DFT results

According to rev-vdW-DF2, H2 adsorbed on Ru(0001) precovered with 5.9 I per nm² (1.02 nm² cell) has a d(H_ads–Ru_surf), shortest of 1.77 Å and a d(H–H) in the adsorbate of 0.89 Å.